DFT results

* transition state of the gas-phase protolysis TaCp(CO)4 + PH3 → Ta(PH2)(CO)4 + CpH, on the S = 0 spin surface: ωB97X-D3(BJ) Ta-C distance (breaking bond) 2.57 Å, Ta-C Mayer bond order (breaking bond) 0.89, H-P distance (breaking bond) 1.74 Å, H-P Mayer bond order (breaking bond) 0.43, Ta-P distance (forming bond) 2.60 Å, Ta-P Mayer bond order (forming bond) 0.74